First-principles data

r2SCAN gives Zn<sub>6</sub>Zr<sub>2</sub>Sc in P6/mmm, #191 a volume per atom of 17.0 Å^3/atom.